single Al adatom on a free-standing pristine InSe monolayer, at its adsorption site
functional: r2SCAN+rVV10
remark: the spin state depends on the k-mesh
Hirshfeld spin moment of Al: 0.04 μB
total magnetic moment: 1 μB